Computed values

the reaction H2* + Br* → HBr* + H* on Mo(110) precovered with 3.6 Br per nm², 1.12 nm² cell
functional: rev-vdW-DF2
remark: not checked against measurements
ΔE$_{rxn}$ (species adsorbed separately): 1.35 eV

a-SiO$_2$ (4.1 OH/nm²), tricarbonyl(1,3-cyclohexadiene)ruthenium adsorbed on a full inhibitor layer of bis(dimethylamino)dimethylsilane (bound by SiMe2(NMe2)2 + H* → SiC4H12N* + C2H7N; 2.1 per nm²), 1.45 nm² supercell
functional: transition-state theory on optB88-vdW//r2SCAN+rVV10
remark: not checked against measurements; one patch of a glass that a learned potential made; the slab has a lower form; with estimated vibrations
Arrhenius E$_a$ for molecular desorption at 250 °C: 0.88 eV
log10(k$_{des}$/s⁻¹) for molecular desorption at 150 °C: 7.6
log10(k$_{des}$/s⁻¹) for molecular desorption at 250 °C: 9.6
log10(k$_{des}$/s⁻¹) for molecular desorption at 350 °C: 10.9

P_ad on free-standing ML 2H-MoTe$_2$
functional: r2SCAN+rVV10
remark: not checked against measurements
binding energy of the free neutral atom to the sheet (positive if bound): 0.69 eV

polar orthorhombic (Pca21) Hf0.5Zr0.5O2 with Sc on 6.25% of the cation sites and compensating vacancies on 1.56% of the O sites, (001) film at +3% biaxial strain, one quasi-random Hf15Zr15Sc2O63 cell, uniform polarization reversal with oxygen crossing the cation planes, through Pbcm
functional: HSE06 on r2SCAN+rVV10 geometries
theoretical band-gap energy (at the transition state): 4.6 eV

cleavage of chlorine from surface-bound SiCl$_3$CH$_3$, with SiCl$_2$CH$_3$ and Cl both staying adsorbed, on C54-TiSi$_2$(111) terminated by silicon
functional: RPBE//rev-vdW-DF2
remark: the reactant is unbound in this method, so this means little
reaction barrier measured from the adsorbed reactant: 1.05 eV

β-Ga$_2$O$_3$(010), hydroxylated, terminal OH 5.8 nm⁻², bridging OH 5.8 nm⁻², reaction O-H* + O-GaMe2* → (O)2GaMe* + CH4 (later ligand exchange; following O-H* + GaMe3 → O-GaMe2* + CH4; the grafted Ga is bonded to one O and one OH of the surface), 1.37 nm² surface cell
functional: r2SCAN+rVV10
ZPE correction to the barrier: -0.14 eV
difference in zero-point energy between the separated products and the reactant state (products minus reactant): -0.09 eV

bulk InF3 (R-3c), etch reaction InF3(s) + H(Me2amd)(g) → InF2(Me2amd)(g) + HF(g) (Me2amd = N,N'-dimethylacetamidinate)
functional: RPBE//r2SCAN+rVV10
remark: only r2SCAN+rVV10 has a lab check's verdict
overall ΔE per removed atom: 1.43 eV

loss of one H atom from adsorbed WO(OH)Cl$_2$ to the surface, forming WO$_2$Cl$_2$* and H*, on Si-terminated WSi$_2$(112) in the tetragonal phase
functional: harmonic transition-state theory on rev-vdW-DF2
remark: this method missed its lab check on barriers; the surface itself rearranges
log₁₀ of the forward rate constant k$_f$ (s⁻¹) at 200 °C: 7.0
log₁₀ of the forward rate constant k$_f$ (s⁻¹) at 300 °C: 8.1
log₁₀ of the forward rate constant k$_f$ (s⁻¹) at 400 °C: 8.9

gaseous SBr2⁻, doublet, anion of: sulfur dibromide
functional: ωB97X-D3(BJ)
vibrational wavenumber in the harmonic approximation (mode 1 out of 3, lowest first): 88 cm-1
vibrational wavenumber in the harmonic approximation (mode 2 out of 3, lowest first): 133 cm-1
vibrational wavenumber in the harmonic approximation (mode 3 out of 3, lowest first): 227 cm-1

In-Ga-Zn oxide (amorphous, 5:1:3 metal atomic ratio), O atom (neighbours Zn at 1.90 Å (which has 5 O), In at 2.02 Å (5 O), In at 2.14 Å (6 O)), pristine structure from quench run 4, 1 eV line broadening, absolute energy scale set by the measured peak of ZnO
functional: r2SCAN with a full core hole
remark: such values missed their lab check; a learned potential made the glass
photon energy at which the O K-edge absorption cross section first reaches 0.25 Mb: 530.99 eV
center of gravity of the O K-edge absorption from 528 to 548 eV: 538.69 eV
position of the 1st of 4 absorption peaks at the O K edge: 532.3 eV
photon energy of O K-edge absorption peak 2 of 4: 534.3 eV
O K-edge XAS peak energy E$_{peak}$ (3rd of 4): 537.0 eV
X-ray absorption peak energy E$_p$ (O K edge, 4th of 4 peaks): 545.1 eV

O interstitial in amorphous In-Ga-Zn-O (In:Ga:Zn = 2:1:3), E$_F$ at the CBM, referenced to ½O$_2$
functional: r2SCAN meta-GGA
remark: a learned potential made the glass; not checked against measurements, and a related check on crystals missed
site-to-site variation (standard deviation) of ΔH$_f$ for the defect with charge 0: 0.24 eV
site-to-site variation (standard deviation) of ΔH$_f$ for the defect with charge -2: 0.44 eV

gas-phase bond fission of SiHFI yielding SiFI + H
functional: PBE0-D3(BJ)//ωB97X-D3(BJ)
remark: not checked against measurements
bond dissociation energy at 0 K: 2.01 eV

In-Ga-Zn oxide (amorphous, 1:3:2 metal atomic ratio), Zn atom (bonded to 4 O at 1.87 to 2.17 Å), defect-free, melt-quenched sample 3
functional: r2SCAN with semicore states
remark: such values missed their lab check; a learned potential made the glass
C_Q (e²qQ/h) of ⁶⁷Zn: 28.0 MHz

Mg at the coincidence interface of Cu(111) with Al-terminated α-Al2O3(0001), one solute atom per 0.72 nm², matched at 13:4 surface cells, rotated by 13.9°, Al2O3 strained by -4.2% and -4.2%
functional: RPBE
remark: the same calculation in r2SCAN missed its lab check; an idealized interface, with no sites tried inside the Al2O3; the cell's two interfaces act on each other across the thin layer; the fracture surfaces are metastable
solute-induced change in the work of separation per solute atom in the Rice-Wang model, solute on the Cu side after fracture (negative = embrittling): 1.52 eV

the gas-phase ligand exchange SnCl4 + Si2H6 → SnHCl3 + SiH3SiH2Cl
functional: ωB97M-V//ωB97X-D3(BJ)
remark: not checked against measurements
enthalpy of reaction at 298 K: -18.2 kJ mol⁻¹
free enthalpy of reaction Δ$_r$G at 100 °C and 1 bar: -28.7 kJ mol⁻¹
free enthalpy of reaction Δ$_r$G at 200 °C and 1 bar: -31.6 kJ mol⁻¹
free enthalpy of reaction Δ$_r$G at 300 °C and 1 bar: -34.5 kJ mol⁻¹
free enthalpy of reaction Δ$_r$G at 400 °C and 1 bar: -37.5 kJ mol⁻¹

In-Zn-O in the amorphous phase (In:Zn at. ratio 2:1), O atom (bonded to 3 In and 1 Zn; 2.94 Å from the defect) at an O vacancy (charge 0; the missing O was bonded to 3 In; nearest metals In at 1.6 Å, In at 2.0 Å, In at 2.3 Å, In at 3.6 Å and In at 3.6 Å)
functional: LAK on r2SCAN geometries
remark: such values missed their lab check; a learned potential made the glass; it may ionize in a larger cell
¹⁷O QCC (C_Q): -2.51 MHz